Computed values

optB88-vdW//rev-vdW-DF2 gives the reaction NbCp(CO)3* → Nb(CO)3* + (Cp)* on Si-terminated NbSi2(10-12) (remark: this method puts whole depositions too far uphill; the surface itself rearranges) a reaction energy (each species adsorbed separately) of 0.53 eV.